{"formula": "SrAuBi2", "sg": "P4/nmm", "xc": "MACE-MPA-0 (machine-learned potential)", "lowest optical phonon at the zone centre (negative if imaginary) [cm⁻¹]": -38.56}
{"formula": "ordered AgTe0.5SSe0.5", "sg": "Cc", "case": "neutral antisite sulfur on the selenium sublattice (S_Se), pure-element reservoirs, 48-atom supercell", "xc": "optB88-vdW", "remark": "doubtful: it includes the strain energy of another functional's geometry", "formation energy [eV]": -0.43}
{"formula": "Nb4ZnSnC2", "sg": "P-6m2", "xc": "PBEsol", "volume [Å³/atom]": 14.9}
{"formula": "PtAgF6", "sg": "R-3", "xc": "r2SCAN", "lattice constant a [Å]": 5.092, "lattice constant c [Å]": 14.65}
{"formula": "SrCoO6At(11-20) slab", "sg": "P312", "case": "slab thickness = 5.2 Å", "xc": "HSE06", "calculated smallest direct gap [eV]": 2.412}
{"formula": "MnPd2Ga", "case": "(100) slab, approximately 8 Å in thickness, {110}-oriented with respect to the parent tetragonal axes", "xc": "LDA", "magnetic moment [μB/atom]": 1.05}
{"formula": "Ca2Pd3AuGa4", "sg": "C222", "case": "zinc replacing gallium (Zn_Ga) (site 2 of 3), 1 out of 12", "xc": "HSE06", "remark": "doubtful: it includes the strain energy of another functional's geometry", "substitution energy [eV]": 0.24}
{"formula": "Ta2TiNb12", "sg": "I4/m", "xc": "PBEsol", "elastic constant C33 [GPa]": 267.8, "elastic constant C44 [GPa]": 28.46, "highest zone-centre vibration of the computed cell [cm⁻¹]": 197.8, "energy of mixing from TiNb4 and TaNb4 in the I4/m structure [meV/atom]": 1.335, "Poisson's ratio (Hill average)": 0.399, "longitudinal speed of sound in a polycrystal [km/s]": 4.922}
{"formula": "ordered In0.25Ga0.75Te0.25Se0.75", "sg": "P3m1", "case": "chlorine replacing selenium (Cl_Se) (site 2 of 3), 1 out of 12", "xc": "DSH", "remark": "doubtful", "calculated widest gap near the Fermi level [eV]": 0.497, "net spin moment of the cell [μB]": 0.000, "largest spin moment on one atom [μB]": 0.000}
{"formula": "A15 V3Au", "case": "magnesium replacing gold (Mg_Au), 1 out of 8", "xc": "MS1", "density of states within about 0.4 eV of the Fermi level [states/eV per atom]": 1.206}
{"formula": "2H-zinc selenide", "case": "tin replacing selenium (Sn_Se), 1 out of 18", "xc": "r²SCAN+rVV10", "substitution energy [eV]": 4.09}
{"formula": "Ag2CdSiSe2Te2", "sg": "C2", "case": "Ga substituting for Si, 1 in 4", "xc": "HSE06", "remark": "doubtful: a missing or small moment may come from starting with too little spin, or none", "calculated widest gap near the Fermi level [eV]": 1.181, "calculated gap between filled and empty levels [eV]": 0.000}
{"formula": "SrAgAl2Si(010) slab", "sg": "Imm2", "case": "slab thickness = 10.9 Å", "xc": "PBEsol", "surface energy [J/m2]": 1.00}
{"formula": "SrMgAl4", "sg": "P6/mmm", "xc": "vdW-DF2", "density of states within about 0.4 eV of the Fermi level [states/eV per atom]": 0.492}
{"formula": "titanium monosulfide", "sg": "P63/mmc", "case": "tantalum replacing titanium (Ta_Ti), 1 out of 18", "xc": "r2SCAN", "substitution energy [eV]": 1.41}
{"formula": "indium tantalate(001) slab", "sg": "C2/m", "case": "slab thickness = 19.9 Å", "xc": "r2SCAN", "ionization potential [eV]": 8.48}
{"formula": "CoI3", "sg": "C2/m", "case": "sheet, 3 layers", "xc": "r²SCAN+rVV10", "ionization potential [eV]": 5.73}
{"formula": "Mg2GaHg5Te8", "sg": "P1", "case": "close pair", "xc": "MS-PBEl", "remark": "doubtful: it includes the strain energy of another functional's geometry", "interaction energy of the pair (negative for attraction) [eV]": 0.492}
{"formula": "CaSnS2(001) slab", "sg": "P4/nmm", "case": "slab thickness = 11.4 Å", "xc": "HSE06", "calculated band gap [eV]": 1.37}
{"formula": "InGaAl2O6", "sg": "R-3", "case": "Ti substituting for In, 1 in 4", "xc": "PBEsol", "substitution energy [eV]": -2.93}
{"formula": "ordered Sn0.25Si1.25Ge0.5C", "sg": "Pm", "case": "neutral missing silicon atom (V_Si) (site 2 of 5), pure-element reservoirs, 24-atom supercell", "xc": "r2SCAN", "formation energy [eV]": -0.10}
{"formula": "SrAg2GeS4", "sg": "I222", "case": "(001) surface, 7.6 Å film", "xc": "mBEEF", "electron affinity [eV]": 3.73}
{"formula": "WRuCu2", "sg": "P4/mmm", "xc": "MS-B86bl", "density of states within about 0.4 eV of the Fermi level [states/eV per atom]": 0.683}
{"formula": "ZrSn2PtS8", "sg": "C2/m", "case": "indium replacing tin (In_Sn), 1 out of 4", "xc": "r2SCAN", "lattice constant a [Å]": 12.50, "lattice constant b [Å]": 7.456, "lattice constant c [Å]": 7.055, "mean distance from the doped site to its 6 nearest neighbours [Å]": 2.622, "change in volume per atom [%]": 0.286}